At the r²SCAN level, SrAu$_{4}$Al$_{4}$ (space group I4/m) shows a nearest neighbours (Au–Al) of 2.56 Å and a nearest neighbours (Sr–Au) of 3.33 Å.
According to r²SCAN, Mo2Fe (space group I4/mcm) has a nearest neighbours (Fe–Fe) of 2.43 Å and a nearest neighbours (Mo–Fe) of 2.54 Å.
According to r2SCAN+U, ZnNi$_{4}$O$_{6}$ (space group Cmcm) has a nearest neighbours (Ni–O) of 1.91 Å and a nearest neighbours (Zn–O) of 2.01 Å.
According to r²SCAN, VNi$_{2}$Pt$_{5}$ (space group Pbam) has a nearest neighbours (V–Pt) of 2.59 Å and a nearest neighbours (Ni–Pt) of 2.61 Å.
According to r²SCAN, NaGa$_{4}$ (space group I4/mmm) has a nearest neighbours (Ga–Ga) of 2.47 Å and a nearest neighbours (Na–Ga) of 3.21 Å.
According to r2SCAN+U, Ba$_{3}$FeTc$_{2}$O$_{9}$ (space group P$\bar{3}$m1) has a nearest neighbours (Tc–O) of 1.96 Å, a nearest neighbours (Fe–O) of 2.05 Å and a nearest neighbours (Ba–O) of 2.83 Å.
At the r²SCAN level, LaIrIn (space group P$\bar{6}$2m) shows a nearest neighbours (Ir–In) of 2.80 Å and a nearest neighbours (La–Ir) of 3.10 Å.
At the r²SCAN level, Zr4Co4Ge7 (space group I4/mmm) shows a nearest neighbours (Co–Ge) of 2.44 Å, a nearest neighbours (Ge–Ge) of 2.46 Å and a nearest neighbours (Zr–Ge) of 2.73 Å.